First-principles data

[r2SCAN+rVV10] aluminium antimonate [No. 113], (110)-oriented surface: surface formation energy = 1.61 J/m^2
[r²SCAN] K2Tc(BO3)2 [No. 166]: ΔEf = -2.23 eV atom⁻¹
[r2SCAN+rVV10] Ta2Bi2O [No. 139]: ΔEf = -0.72 eV atom⁻¹
[r²SCAN] Nd2TiVO6 [No. 128]: D_calc = 6.78 g/cm3, total DOS at the Fermi energy = 0.047 per eV per atom
[r²SCAN] CoAl2 [No. 225], (111)-oriented surface, non-spin-polarized: surface formation energy = 1.57 J/m^2
[HSE] KNiC13NF4 [No. 1]: theoretical minimum vertical gap between the valence and conduction bands = 0.31 eV
[r²SCAN] CrOs2Rh2 [No. 166]: D_calc = 15.32 g/cm3, decomposition energy (negative if stable) = 66 meV atom⁻¹, cohesive energy = 6.15 eV atom⁻¹, total DOS at the Fermi energy = 0.75 per eV per atom
[r²SCAN] ScW [P2/c]: volume per atom = 20.4 Å³/atom